Calculated properties

## AlGaSb₂ [P4̄m2], carbon substitutional on aluminum (CAl), ordered phase of the alloy
DD-RSH-CAM results
r_min(C–Sb), charge state q = -1: 2.34 angstrom
distance of the C atom from the lattice site, charge -1: 0.02 angstrom

## zinc-blende InSb [F-43m], interstitial C
DD-RSH-CAM results
r_min(C–Sb), charge state q = 0: 2.17 angstrom